First-principles data

wurtzite CdSe [#186], point defect Cl$_\text{Se}$
functional: HSE06 + a hydrogenic model with r2SCAN's band mass
remark: spin-orbit coupling matters here, and is left out; this method missed its lab check
transition level above valence band (+1/0): 1.57 eV
transition level below conduction band (+1/0): 0.02 eV

IrF5 adsorbed on Si-terminated IrSi(011) (axes b < a < c)
functional: RPBE//rev-vdW-DF2
remark: the same calculation in rev-vdW-DF2 missed its lab check; some starts fell apart, so it may be short-lived
adsorption energy (negative if bound): -4.42 eV
formation energy (against Ir(s), HF(g) and H2(g)): 1.69 eV

aqueous conversion of C5H9NO4 (singlet, protonated at amine N and carboxyl O) to C5H9NO4 (singlet, closed by a hydrogen bond from an acidic OH to another of its oxygens, protonated at amine N and carboxyl O), ligand, in any protonation state: L-glutamate
functional: r2SCAN-D4/SMD//B3LYP-D4 with no outer waters
remark: not checked against measurements
standard Gibbs energy change at 25 °C: -10.0 kJ/mol

zincblende AlAs [#216], point defect Si$_\text{Al}$, charge +1, atom: Al with 4 As at 2.45 to 2.50 Å, 4.0 Å from the defect
functional: PBEsol ΔSCF on r2SCAN geometries
remark: such values missed their lab check, which had only other elements
core-level Al 2p binding-energy shift (relative to the perfect crystal): 0.33 eV

methylated amorphous SiO2 (a model of SiOCH), with 2.8 Si-CH3 and 1.4 OH per nm², carrying the product of O-H* + MoOCl4 → O-MoOCl3* + HCl, reaction MoOCl3* + H2 → MoHCl3(OH)*, 1.45 nm² cell
functional: rev-vdW-DF2//r2SCAN+rVV10
remark: not checked against measurements; one patch of a glass that a learned potential made; the reference surface relaxed to a lower form; the slab may have a lower form
activation barrier (from the adsorbed state): 2.00 eV
transition-state energy (relative to the separated reactants): 1.92 eV
reaction energy (from the separated reactants to the adsorbed products, with the surface annealed): 0.74 eV

Cu6/Mo(110), lowest-energy geometry found, no chemical reaction with the support
functional: DFT-PBEsol
remark: the same calculation in r2SCAN+rVV10 missed its lab check
binding energy per atom against isolated adatoms (positive if bound): 0.32 eV
energy to detach one atom as an isolated adatom: 0.46 eV
energy per atom relative to the bulk metal: 0.02 eV
binding energy per atom against free atoms (positive if bound): 4.06 eV
energy to split into adsorbed clusters of 4 and 2 atoms: 0.59 eV
energy to split into adsorbed clusters of 3 and 3 atoms: 0.71 eV

Cu$_{2}$O(100) with 5.6 bridging OH per 100 Å² (model for the native oxide on copper), reaction O-H* + Mo(NtBu)2(NMe2)2 → O-Mo(NtBu)(NHtBu)(NMe2)2* (Mo(NtBu)2(NMe2)2 = bis(tert-butylimido)bis(dimethylamido)molybdenum), 1.43 nm² supercell, gas pressure 10 Pa
functional: transition-state theory on optB88-vdW//r2SCAN+rVV10
remark: r2SCAN+rVV10 missed its lab check on sticking probabilities; a higher saddle may lie on the way; an unconfirmed saddle; from a constrained structure, not a true saddle; the product can fall back, so it assumes a further step that takes 1 s; with estimated vibrations
log10 of the net rate per site in s⁻¹, ignoring competing reactions (150 °C): 0.0
log10 of the net rate per site in s⁻¹, ignoring competing reactions (250 °C): -3.6
log10 of the net rate per site in s⁻¹, ignoring competing reactions (350 °C): -6.1
log10 of the net rate per site in s⁻¹, ignoring competing reactions (450 °C): -8.0

dissociation of adsorbed SiBr$_{2}$N(CH$_{3}$)$_{2}$ into adsorbed N(CH$_{3}$)$_{2}$ and SiBr$_{2}$ on the Si-terminated (112) surface of tetragonal MoSi$_{2}$
functional: rev-vdW-DF2
N-Si distance in the transition state (breaking bond): 2.70 Å
magnitude of the transition state's imaginary frequency (rigid slab): 40 cm-1
net Bader charge on the adsorbate in the transition state: -0.70 e
zero-point correction to the forward barrier: -0.05 eV

the gas-phase ion-pair formation e⁻ + BMe2(OH) → BMe(OH)⁺ + CH3⁻ + e⁻
functional: B2GP-PLYP-D3(BJ)//ωB97X-D3(BJ)
remark: not checked against measurements
thermochemical threshold energy at 0 K: 10.50 eV

In-Ga-O in the amorphous phase (In:Ga at. ratio 1:2), O atom (neighbours Ga at 1.89 Å (which has 3 O), Ga at 1.93 Å (4 O), Ga at 2.09 Å (5 O), In at 2.35 Å (6 O); 3.69 Å from the defect) at an O vacancy holding one H (charge 0; as H on metal; the missing O was bonded to 2 Ga; nearest metals Ga at 1.6 Å, Ga at 1.9 Å, Ga at 2.6 Å, In at 3.2 Å and Ga at 3.5 Å)
functional: DFT (r2SCAN)
remark: a learned potential made the glass; it may ionize in a larger cell; this form is never the stable one in HSE06
net s spin on the atom (in its PAW sphere): 0.007 electrons
net p spin on the atom (in its PAW sphere): 0.050 electrons

amorphous Al2O3 with 7.2 F per nm², C atom (bonded to O and Co; C-O 1.18 Å, C-Co 1.67 Å) of intact adsorbed CoCp(CO)2, coverage 0.90 per nm²
functional: r2SCAN+rVV10
remark: one small patch, and a learned potential made the glass; the surface is metastable, as it has a lower form; a bond of the surface opens
height above the adsorbate-free surface's top heavy atom: 0.7 Å

reaction Ru(CH2C(CH)CH2)(cymene)* → Ru(cymene)* + CH2C(CH)CH2* on Ru(0001), cymene: p-cymene
functional: RPBE//rev-vdW-DF2
activation barrier from the adsorbed reactant: 0.36 eV

gaseous NFBr2⁻, doublet, much stretched, anion of: dibromofluoroamine
functional: ωB97X-D3(BJ)
harmonic wavenumber (mode 1 of 6 in ascending order): 62 cm-1
harmonic wavenumber (mode 2 of 6 in ascending order): 83 cm-1
harmonic wavenumber (mode 3 of 6 in ascending order): 181 cm-1
harmonic wavenumber (mode 4 of 6 in ascending order): 333 cm-1
harmonic wavenumber (mode 5 of 6 in ascending order): 643 cm-1
harmonic wavenumber (mode 6 of 6 in ascending order): 936 cm-1

aqueous species Fe(C$_{5}$H$_{7}$O$_{2}$)(H$_{2}$O)$_{4}$⁺, octahedral, quintet, ligand bound by 2 carbonyl O; ligand, in any protonation state: acetylacetonate
functional: B3LYP-D4/C-PCM with no outer waters
O-H bond length of the most positive H: 0.971 Å
zero-point energy: 545.1 kJ/mol
coordination number of Fe: 6

V_O defect in the interface region of a-HfO$_{2}$ on a-InGa$_{3}$Zn$_{2}$O$_{8}$, site in the amorphous InGa$_{3}$Zn$_{2}$O$_{8}$ film, 2.6 Å off interface 2, bonds to 1 gallium, 1 indium and 1 zinc
functional: DFT (r2SCAN)
remark: one site in one model; not converged with the cell's size; a lower structure may be missing; the same calculation in HSE06 missed its lab check
effective correlation energy U (charge +1): -1.02 eV

hydroxylated monoclinic HfO2(-111), with 2.3 terminal OH and 2.3 bridging OH per nm², Cl atom (bonded to Si, and to Hf of the surface; Cl-Si 2.26 Å, Cl-surface Hf 2.70 Å) of intact adsorbed SiCl4, coverage 0.76 per nm²
functional: HSE06 ΔSCF on r2SCAN+rVV10 geometries
remark: not checked against measurements; at best metastable, as a reacted form is lower
core-level Cl 2p3/2 binding-energy shift (relative to Cl bonded to Si in gaseous SiCl4): -2.56 eV

interstitial H in amorphous In-Ga-Zn-O with an In:Ga:Zn atomic ratio of 4:2:3, charge -1, hydroxyl O bonded to In at 2.15 and 2.26 Å, next O at 2.19 Å from H
functional: DFT (r2SCAN)
remark: a learned potential made the glass; this method's wavenumbers just missed their lab check
harmonic O-H stretch wavenumber: 3614 cm-1
O-H bond length: 0.973 Å
Bader charge of H: 0.59 e

decomposition of chemisorbed or physisorbed CH$_{3}$NH$_{2}$ to surface-bound CH$_{2}$NH$_{2}$ and H on Al/Rh-terminated RhAl(110)
functional: RPBE//rev-vdW-DF2
activation barrier from the adsorbed reactant: 1.15 eV
energy of the transition state relative to the gas-phase reactant: 0.67 eV

clean Cu(111), reaction [C8H17S]* + HfCl4 → Cl* + [C8H17S]HfCl3 at a full inhibitor layer of 1-octanethiol (bound by OctSH → C8H17S* + ½ H2; 6.1 per nm²), less one molecule per cell,, lateral cell area: 1.48 nm²
functional: rev-vdW-DF2//r2SCAN+rVV10
remark: not checked against measurements; the separated products may be too high
reaction energy (from the separated reactants to the separated products): 1.26 eV

reaction Rh(CH2CHCHCH2)(Cp)* + O* → Rh(Cp)* + CH2CHCHCH2O* on Rh(211)
functional: RPBE//rev-vdW-DF2
remark: this method puts whole depositions too far uphill
reaction energy (each species adsorbed separately): -0.87 eV

amorphous oxide with a metal composition of In:Ga:Zn = 2:1:1, In atom (bonded to 5 O; to 6 O without the defect; 3.41 Å from the defect) at an O vacancy holding one H (charge -1; as H on metal; the missing O was bonded to 2 In and 1 Ga; nearest metals In at 1.9 Å, Ga at 2.1 Å, In at 2.3 Å, Zn at 2.7 Å and Zn at 3.2 Å)
functional: DFT (r2SCAN)
remark: not checked against measurements; a learned potential made the glass; it may ionize in a larger cell; metals trap two of the electrons, and in HSE06 such forms are almost never as stable as charge +1; without the cell's charged background, about 0.2 eV higher per unit of positive charge; with the core hole its sign may differ
initial-state In 1s binding-energy shift (relative to its element's mean in the defect-free film): 0.27 eV
initial-state In 1s binding-energy shift (relative to the same atom without the defect): 0.08 eV

Ga_In point defect in suspended monolayer InSe
functional: dielectric-dependent range-separated hybrid r2SCAN
most stable charge with Fermi level in mid gap: 0.00 e
only stable charge: 0.00 e

gas-phase reaction P(NEt2)3 + H2O → P(NEt2)2(OH) + HNEt2
functional: ωB97M-V//PBE0-D3(BJ)
remark: not checked against measurements
reaction enthalpy at 298 K: -24.0 kJ/mol
Gibbs energy of reaction at 298 K and 1 bar: -38 kJ/mol
Gibbs energy of reaction at 500 K and 1 bar: -49 kJ/mol
Gibbs energy of reaction at 700 K and 1 bar: -59 kJ/mol

SrPt$_{3}$Al$_{2}$ [#191]
functional: LAK
remark: not checked against measurements; the lattice has imaginary phonons at 295 K in one or more functionals
ballistic conductance per area (across the (0001) plane): 0.765 ×10¹⁵ S/m²
ballistic conductance per area (across the (10-10) plane): 0.266 ×10¹⁵ S/m²
ballistic conductance per area (across the (11-20) plane): 0.281 ×10¹⁵ S/m²
ballistic conductance per area (across the (10-11) plane): 0.648 ×10¹⁵ S/m²
ballistic conductance per area (mean over all planes): 0.490 ×10¹⁵ S/m²